DFT results

hexagonal Pd5AuIn3 (P63/mcm, no. 193), neutral missing palladium atom (11-fold site), 36 atoms per supercell, pure elements as reference by DFT-r2SCAN → formation energy 0.55 eV
cubic Ba2YAuO6 (Fm-3m, no. 225), neutral missing oxygen atom, 40 atoms per supercell, pure elements as reference by SevenNet-0 (machine-learned potential) → formation energy 0.78 eV